First-principles data

r2SCAN meta-GGA gives CsRbAuP (Ama2) a volume of 33.4 Å³ per atom.

HSE06+BSE predicts that Sr2Sc3InO8 (Cm, No. 8) has a binding energy of the lowest direct exciton of 0.558 eV and a refractive index at 589 nm with excitons of 2.120.

r2SCAN meta-GGA gives Mg3Zn5S8 (P3m1, No. 156) a calculated band gap of 2.88 eV.

r2SCAN meta-GGA gives RbCa2TaO5 (Immm, No. 71) a density of 5.348 g/cm³, a mean distance to the nearest neighbour of 2.174 Å, a lattice constant a of 3.988 Å, a lattice constant b of 6.070 Å, a lattice constant c of 10.94 Å and a mean distance from the Ca site to its 7 nearest neighbours of 2.482 Å.

DFT (PBEsol) predicts that LiBSe2 (I-42d, No. 122) has a lowest optical phonon at the zone centre (negative if imaginary) of 86.06 cm⁻¹, a mean electronic relative permittivity of 6.391, a long-wavelength refractive index (mean over directions) of 2.528 and a birefringence (extraordinary less ordinary index) of 0.009.

BEEF-vdW gives TiWCu (P4/nmm) (+3.6% biaxial strain in the (110) plane) a density of states within about 0.2 eV of the Fermi level of 0.575 states/eV per atom, an energy relative to the unstrained cell of 33.06 meV/atom and a mean in-plane stress, positive in tension of 9.199 GPa.

DFT (PBEsol) gives Sc2Ru3Ir (R-3m, No. 166) a density of states within about 0.2 eV of the Fermi level of 0.881 states/eV per atom, a shear modulus (Hill average) of 67.88 GPa, a Young's modulus (Hill average) of 184.3 GPa, an elastic constant C11 of 314.0 GPa, an elastic constant C12 of 179.8 GPa and an elastic constant C13 of 159.8 GPa.

DFT-LDA predicts that ZrTi2RuN4 (R3m, No. 160) (remark: doubtful: it includes the strain energy of another functional's geometry) has an energy of formation of -1.76 eV per atom.